Computed values

Ta2WIr in Fm-3m was studied in DFT (r2SCAN), where its crystallographic density D_x equals 18.70 g/cm³, its mean nearest-neighbour (NN) spacing equals 2.771 Å, its unit-cell parameter a equals 6.399 Å and its ⟨d_NN⟩ (Ir site, 8-fold coordination) equals 2.771 Å.